{"formula": "ordered Sn0.5Si0.5O2", "sg": "C2221, orthorhombic", "xc": "DFT (PBEsol)", "remark": "doubtful", "hole effective mass (harmonic mean over directions) [m_e]": 3.889}
{"formula": "PbF2", "sg": "Fm-3m", "case": "Ag substituting for Pb, 1 in 8", "xc": "DFT (PBE)", "cell spin magnetic moment [μB]": 1, "max. atomic spin moment m_s [μB]": 0.226}
{"formula": "SbGaSe2Te", "sg": "R3m, rhombohedral", "xc": "PBE+D3(BJ)", "a-axis length [angstrom]": 3.928, "lattice constant c [angstrom]": 28.07}
{"formula": "RhCu5Al6", "sg": "Pmmm", "case": "neutral Rh-on-Cu antisite (next to 8 Al, 5 Cu and 1 Rh), 24-atom cell", "xc": "DFT (PBEsol)", "average nearest-neighbor outward relaxation at the defect site [angstrom]": 0.004, "largest atomic shift in the host crystal [angstrom]": 0.038}